At the MACE-MPA-0 (machine-learned potential) level, Sc<sub>2</sub>Y<sub>3</sub>SiTe<sub>5</sub> [No. 12] shows a formation energy of -1.26 eV per atom.